Simulation summary

Task: estimate the HSE06 ΔSCF on r2SCAN+rVV10 geometries result for a surface O atom (bonded to Si, and to Sb of the adsorbate; 0.4 Å below the adsorbate-free surface's top heavy atom) beside the adsorbed product of the step O-SbCl2* + H2O → O-SbCl(OH)* + HCl (earlier: SbCl3 binds at O-H and loses Cl as HCl) on α-cristobalite SiO₂(101) slab with single (Q3) silanols at a coverage of 4.9 nm⁻² (at a coverage of 0.61/nm²) (remark: its lab check passed, but had no case like this; the product may have lower forms; less sure, as electrons probably drifted into a level that the hole pulls down).
Answer: core-level O 1s binding energy (from the vacuum level of the adsorbate-free surface, calibrated to one measured line) 537.16 eV and core-level O 1s binding-energy shift (relative to the substrate's own line) -0.79 eV